[transition-state theory on ωB97M-V//r²SCAN+rVV10 (no better than guessing on published processes)] Si(100)-(2×1), with one H on each dimer atom versus amorphous SiO2 with 4.1 OH per nm², initial uptake of Si2H6 with no inhibitor, precursor at 10 Pa (remark: r2SCAN+rVV10 missed its lab check on sticking probabilities; first steps on ideal surfaces, not a film's selectivity; one patch of a glass that a learned potential made; the slab has a lower form; this approach missed its lab check on selectivity): log₁₀[r_uptake(H-terminated Si)/r_uptake(SiO₂)] at 400 °C = -4.0, log₁₀[r_uptake(H-terminated Si)/r_uptake(SiO₂)] at 500 °C = -3.2, log₁₀[r_uptake(H-terminated Si)/r_uptake(SiO₂)] at 600 °C = -2.7